Simulation summary

crystal & system & functional & remark & total electron-impact ionization cross section at 50 eV [Å²] & total electron-impact ionization cross section at 70 eV [Å²] & total electron-impact ionization cross section at 100 eV [Å²] & total electron-impact ionization cross section at 200 eV [Å²] & total electron-impact ionization cross section at 500 eV [Å²] & total electron-impact ionization cross section at 1000 eV [Å²] \\
\hline
gaseous HfCl(OMe)2 & name: chlorodimethoxohafnium & binary-encounter-Bethe (BEB) theory on Hartree-Fock orbitals with an ωB97M-V threshold & not checked against measurements; Hartree-Fock's electronic state may differ from DFT's & 14.6 & 15.7 & 15.4 & 12.5 & 7.46 & 4.55 \\